Simulation summary

With PBEsol, we obtain for CuRu$_{3}$Y$_{2}$ (R$\bar{3}$m) a mean density of states in a window of roughly ±0.2 eV centred on E$_{F}$ of 1.035 states/eV per atom.
With WC, we obtain for AsNpSe (P4/nmm) a mean density of states in a window of roughly ±0.2 eV centred on E$_{F}$ of 1.986 states/eV per atom, a near-E$_{F}$ spin polarization of 91.10 % and a highest spin moment of any atom of 3.429 Bohr magnetons.
Calculations on Cr$_{4}$Ta$_{3}$ (I4/mmm) with r2SCAN yield a mean density of states in a window of roughly ±0.2 eV centred on E$_{F}$ of 0.800 states/eV per atom, a Voigt–Reuss–Hill shear modulus of 72.04 GPa, a VRH-averaged elastic modulus E of 196.2 GPa, a single-crystal elastic constant C11 of 406.6 GPa, a single-crystal elastic constant C12 of 147.4 GPa and a single-crystal elastic constant C13 of 155.0 GPa.
Calculations on VSnS2Se2 (Pm) (+4.5% biaxial strain in the (100) plane) with rev-vdW-DF2 yield a mean density of states in a window of roughly ±0.2 eV centred on E$_{F}$ of 0.580 states/eV per atom, a near-E$_{F}$ spin polarization of 22.36 %, a highest spin moment of any atom of 0.693 Bohr magnetons, an elastic strain energy of 29.13 meV/atom and an average in-plane stress (σ$_{xx}$ + σ$_{yy}$)/2 (tensile > 0) of 4.436 GPa.
With PBEsol, we obtain for Cu3AsS2Se2 (Fmm2) (+1.6% biaxial strain in the (100) plane) a mean density of states in a window of roughly ±0.2 eV centred on E$_{F}$ of 0.318 states/eV per atom, an elastic strain energy of 3.722 meV/atom and an average in-plane stress (σ$_{xx}$ + σ$_{yy}$)/2 (tensile > 0) of 1.940 GPa.
Calculations on Ba$_{2}$CuPt (R3m) with optB88-vdW yield a mean density of states in a window of roughly ±0.2 eV centred on E$_{F}$ of 0.871 states/eV per atom and a Fermi-surface average of v$_{F}$ of 3.253 10⁵ m/s.
With optPBE-vdW, we obtain for ordered Sn$_{0.6}$Si$_{0.4}$ (R$\bar{3}$m) (1 GPa) a mean density of states in a window of roughly ±0.2 eV centred on E$_{F}$ of 0.057 states/eV per atom.
Calculations on CeSn (I4$_{1}$/amd) with BLYP yield a mean density of states in a window of roughly ±0.2 eV centred on E$_{F}$ of 2.795 states/eV per atom, a Fermi-surface average of v$_{F}$ of 1.317 10⁵ m/s, a near-E$_{F}$ spin polarization of 56.81 % and a highest spin moment of any atom of 0.576 Bohr magnetons.
With PBEsol, we obtain for Ag$_{2}$Sc$_{3}$Si$_{4}$ (C2/m) (in the Sc$_{3}$Cu$_{2}$Si$_{4}$ lattice) a mean density of states in a window of roughly ±0.2 eV centred on E$_{F}$ of 0.315 states/eV per atom.
Calculations on Hf$_{2}$InTe$_{4}$ (P2/m) with HISS yield a mean density of states in a window of roughly ±0.2 eV centred on E$_{F}$ of 0.323 states/eV per atom.
Calculations on Ir$_{3}$Si (I4/mcm) (ε$_{biax}$ = +1.5% in the (001) plane) with r2SCAN+rVV10 yield a mean density of states in a window of roughly ±0.2 eV centred on E$_{F}$ of 0.594 states/eV per atom.
With PBEsol, we obtain for Ir$_{3}$Pt$_{4}$ (Imm2) a mean density of states in a window of roughly ±0.2 eV centred on E$_{F}$ of 1.396 states/eV per atom.
With LDA, we obtain for PPdRu (F$\bar{4}$3m) a mean density of states in a window of roughly ±0.2 eV centred on E$_{F}$ of 0.400 states/eV per atom and a Fermi-surface average of v$_{F}$ of 7.111 10⁵ m/s.
With PBEsol+SOC, we obtain for Y2Pt4ZnGa3 (P-4m2) a mean density of states in a window of roughly ±0.2 eV centred on E$_{F}$ of 0.435 states/eV per atom.
Calculations on Ca2Ir3Pb (R-3m) with vdW-DF-cx yield a mean density of states in a window of roughly ±0.2 eV centred on E$_{F}$ of 0.917 states/eV per atom.
With PBEsol, we obtain for LuMn2Sn2 (I4/mmm) (remark: not the ground state) a mean density of states in a window of roughly ±0.2 eV centred on E$_{F}$ of 1.019 states/eV per atom and a highest spin moment of any atom of 3.007 Bohr magnetons.
With HSE03, we obtain for AlCu$_{2}$Ta (P6$_{3}$/mmc) a mean density of states in a window of roughly ±0.2 eV centred on E$_{F}$ of 0.209 states/eV per atom.
Calculations on CPb$_{3}$ (Cmme) with rev-vdW-DF2 yield a mean density of states in a window of roughly ±0.2 eV centred on E$_{F}$ of 0.453 states/eV per atom.
With rSCAN, we obtain for CMoNZr (R3m) (12 GPa) a mean density of states in a window of roughly ±0.2 eV centred on E$_{F}$ of 0.344 states/eV per atom and a Fermi-surface average of v$_{F}$ of 5.319 10⁵ m/s.
Calculations on Al$_{3}$Cu$_{4}$ (C2/m) with optPBE-vdW yield a mean density of states in a window of roughly ±0.2 eV centred on E$_{F}$ of 0.283 states/eV per atom.
Calculations on LaP$_{2}$Pt$_{2}$Sr (P$\bar{3}$m1) (ε$_{biax}$ = +2% in the (0001) plane) with HSE06 yield a mean density of states in a window of roughly ±0.2 eV centred on E$_{F}$ of 0.159 states/eV per atom.
With LDA, we obtain for Ag$_{4}$MgTi (Cmmm) a mean density of states in a window of roughly ±0.2 eV centred on E$_{F}$ of 0.464 states/eV per atom.
Calculations on CoNi$_{2}$Si$_{3}$V$_{3}$ (P3m1) with MN15-L yield a mean density of states in a window of roughly ±0.2 eV centred on E$_{F}$ of 0.707 states/eV per atom.
Calculations on Ba2IrCuAl4 (Amm2) (+2.4% biaxial strain in the (100) plane) with r2SCAN yield a mean density of states in a window of roughly ±0.2 eV centred on E$_{F}$ of 0.527 states/eV per atom, an elastic strain energy of 9.176 meV/atom and an average in-plane stress (σ$_{xx}$ + σ$_{yy}$)/2 (tensile > 0) of 2.554 GPa.